Q: What does r2SCAN+rVV10 with HSE06 band edges give for CdSnAs2(110) on PdP2O6(010)?
A: The valence band offset Ev(CdSnAs2) − Ev(PdP2O6) is 1.82 eV and the conduction band offset Ec(CdSnAs2) − Ec(PdP2O6) is -1.95 eV.

Task: estimate the r2SCAN+rVV10 with HSE06 band edges result for PbSe(110) on LaYO3(001).
Answer: valence band offset Ev(PbSe) − Ev(LaYO3) 1.92 eV and conduction band offset Ec(PbSe) − Ec(LaYO3) -4.22 eV

Task: estimate the r2SCAN+rVV10 with HSE06 band edges result for CaF2(111) on Bi2Te3(0001).
Answer: valence band offset Ev(CaF2) − Ev(Bi2Te3) -4.45 eV and conduction band offset Ec(CaF2) − Ec(Bi2Te3) 4.96 eV

Task: estimate the r2SCAN+rVV10 with HSE06 band edges result for rhombohedral MoS2(0001) on FeSe2(001).
Answer: valence band offset Ev(MoS2) − Ev(FeSe2) -0.08 eV and conduction band offset Ec(MoS2) − Ec(FeSe2) -0.22 eV

Q: What does r2SCAN+rVV10 with HSE06 band edges give for Ca2ZnN2(001) on MgAl2O4(100) (remark: this method missed its lab check)?
A: The valence band offset Ev(Ca2ZnN2) − Ev(MgAl2O4) is 3.44 eV and the conduction band offset Ec(Ca2ZnN2) − Ec(MgAl2O4) is -2.23 eV.

Q: What does r2SCAN+rVV10 give for GaAs(111)B on AlAs(111)A, lattice match 3 (remark: not checked against measurements)?
A: The valence band offset Ev(GaAs) − Ev(AlAs) is 0.54 eV and the conduction band offset Ec(GaAs) − Ec(AlAs) is -0.21 eV.
In the lab, the interface of AlAs with GaAs shows a valence band offset of 0.45 eV (GaAs's edge is the higher, average of experiments, uncertainty about 0.2 eV). In the lab, the interface of GaAs with AlAs shows a conduction band offset of 0.29 eV (AlAs's edge is the higher, 300 K).

Task: estimate the r2SCAN+rVV10 with HSE06 band edges result for Fddd BaAu2P4(011) on Fd-3m Si(111) (remark: this method missed its lab check).
Answer: valence band offset Ev(BaAu2P4) − Ev(Si) -0.02 eV and conduction band offset Ec(BaAu2P4) − Ec(Si) -0.38 eV

Task: estimate the r2SCAN+rVV10 with HSE06 band edges result for rhombohedral GeTe(11-20) on KBr(100).
Answer: valence band offset Ev(GeTe) − Ev(KBr) 2.25 eV and conduction band offset Ec(GeTe) − Ec(KBr) -2.67 eV

Task: estimate the r2SCAN+rVV10 with HSE06 band edges result for Ca2GeO4(100) on PdSe(110).
Answer: valence band offset Ev(Ca2GeO4) − Ev(PdSe) -0.52 eV and conduction band offset Ec(Ca2GeO4) − Ec(PdSe) 4.04 eV

Task: estimate the r2SCAN+rVV10 with HSE06 band edges result for AlInP2(001) [zincblende (100)] on MgGeP2(001), lattice match 2 (remark: not checked against measurements).
Answer: valence band offset Ev(AlInP2) − Ev(MgGeP2) 0.03 eV and conduction band offset Ec(AlInP2) − Ec(MgGeP2) 0.13 eV

Q: What does r2SCAN+rVV10 with HSE06 band edges give for PtAs2(100) on GaSb(100)?
A: The valence band offset Ev(PtAs2) − Ev(GaSb) is -0.12 eV.

Task: estimate the r2SCAN+rVV10 with HSE06 band edges result for cubic LaAlO3(100) on Cd2GeAs4(001).
Answer: valence band offset Ev(LaAlO3) − Ev(Cd2GeAs4) -3.23 eV and conduction band offset Ec(LaAlO3) − Ec(Cd2GeAs4) 0.91 eV